PBEsol run on rhombohedral In7P5As2 (R3m) (remark: doubtful: the gap is so narrow that the bands may be crossed or inverted) finished: calculated Eg^dir = 0.096 eV
rVV10 run on WMoO6 (tungsten molybdenum oxide), isolated sheet, +3% biaxial strain in its plane (remark: doubtful) finished: EA = 7.1 eV
r²SCAN run on cubic Ni2Si (nickel silicide) (Fm-3m), on the lattice of Pd2Si finished: magnetic moment per atom = 0.1 μ_B/atom
PBEsol run on antifluorite Mg2Sn (Fm-3m), at 3 GPa finished: lowest zone-centre optic mode frequency (negative when imaginary) = 212.5 cm^-1
PBEsol run on orthorhombic TiNbO4 (titanium niobium oxide) (Pca21), -2.4% biaxial strain in the (100) plane (remark: doubtful) finished: density of electronic states g(E) within roughly 0.4 eV on either side of the Fermi level = 0.517 states/eV per atom, spin polarization near the Fermi level = 31.28 %
PBE run on rhombohedral CrRuCN (R3m), on the lattice of CrMoCN finished: magnetic moment per atom = 0.3 μ_B/atom
HSE06 run on cubic Ba2FeTaO6 (barium iron tantalum oxide) (Fm-3m) finished: max. atomic spin moment ms = 4.230 Bohr magnetons
PBEsol run on tetragonal ScZrRu3Ni3 intermetallic (P-4m2), +1.6% uniaxial strain along [110] finished: lattice parameter a = 3.874 angstrom, c lattice constant = 7.323 angstrom, D_calc = 9.302 g/cm3, mean NN distance = 2.646 angstrom, minimum distance from Zr to its nearest neighbors = 2.688 angstrom, maximum first-shell Zr–neighbour separation r_max = 2.760 angstrom
PBEsol run on cubic Ni4TiPbO8 (nickel titanium lead oxide) (F-43m) (remark: not the ground state) finished: lowest zone-centre optic mode frequency (negative when imaginary) = 106.4 cm^-1
GFN1-xTB (tight binding) run on Ge11C (P3m1), +1.6% biaxial strain in the (0001) plane finished: V/N = 23 Å3/atom
PBE run on cubic Li2NiIn intermetallic (F-43m), on the lattice of Li2PdIn finished: density of electronic states g(E) within roughly 0.2 eV on either side of the Fermi level = 0.516 states/eV per atom, Fermi velocity averaged over the Fermi surface = 6.244 10⁵ m/s, max. atomic spin moment ms = 0.000 Bohr magnetons
LDA run on Nb2MoWS8, sheet, -1% biaxial strain in its plane finished: EA = 6.1 eV